| Compound | Space group | Theory | Density [g/cm³] | Cohesive energy [eV/atom] | States at Fermi level [per eV per atom] |
|---|---|---|---|---|---|
| Nb8C4Cl7 | No. 156 | r2SCAN+rVV10 | 5.26 | 6.10 | 0.207 |